rMS-RPBEl run on TaAuAl in P4/nmm (remark: doubtful: it includes the strain energy of another functional's geometry) finished: formation energy = -0.30 eV/atom
r2SCAN run on Ge4MgO9 in C2, no. 5 finished: volume = 11.5 Å³/atom
r2SCAN run on AlMo2Nb in Ama2, no. 40, on the lattice of WMo2Al finished: resistivity at 300 K = 81.2 μΩ cm
r2SCAN run on Cd2CuGaSe4 in I-4, no. 82 finished: computed band gap = 0.50 eV